DFT (r2SCAN) run on Pd5InGe [No. 123] finished: net magnetic moment = 0.00 μB/atom
DFT-PBEsol run on LiBeSi [No. 129] finished: net magnetic moment = 0.00 μB/atom
DFT (r2SCAN) run on Ba2HfTiN4 [No. 99] finished: mean electron effective mass = 0.36 m_e
r2SCAN+rVV10 run on double perovskite Cs2NaScCl6 [No. 225] finished: density = 3.22 g/cm³, energy above competing phases = -29 meV/atom, cohesive energy = 3.96 eV/atom